formula & symmetry & case & functional & DOS within ~0.2 eV of E_F [states/eV per atom] \\
\hline
tetragonal Cu2NbZr3 & P4/mmm & (110) slab, 9.3 Å film & r2SCAN meta-GGA & 1.155 \\